OsMgO4 [Cmmm, no. 65] was studied in DFT-r2SCAN, where its conduction-band effective mass equals 4.90 m_e. Within DFT-r2SCAN, YbSi2O2N2 [P1, no. 1] is found to have a convex hull distance ΔE_hull of 25 meV atom⁻¹, a cohesive energy per atom of 6.07 eV/atom, a mass per unit volume of 5.65 g/cm3 and a formation enthalpy with spin-orbit coupling of -2.248 eV/atom. Sn3Mg4Ba2Ge [P-4m2, no. 115] was studied in DFT-r2SCAN, where its average volume of barium atoms by Bader partitioning equals 29.7 Å^3, its average volume of magnesium atoms by Bader partitioning equals 8.3 Å^3, its average volume of tin atoms by Bader partitioning equals 51.0 Å^3 and its average volume of germanium atoms by Bader partitioning equals 37.5 Å^3. NiCa6N5 [P63/mcm, no. 193] was studied in DFT-r2SCAN, where its VB1–VB2 splitting in the spin channel of the VBM equals 0.00 eV.